Computed values

Fe2Zn2OS3 (C222, no. 21) by DFT-PBEsol → density of electronic states g(E) within roughly 0.4 eV on either side of the Fermi level 0.672 states/eV per atom, Voigt–Reuss–Hill shear modulus 15.19 GPa, VRH Young's modulus 42.42 GPa, highest Γ-point phonon frequency of the simulation cell 422.9 cm-1, largest local magnetic moment (spin contribution) 2.259 μB, polycrystalline Poisson's ratio ν (Hill average) 0.396